DFT results

## Al2 In3 N3 P2 (#8)
r²SCAN results
remark: doubtful: the gap is so narrow that the bands may be crossed or inverted
computed energy band gap: 0.05 eV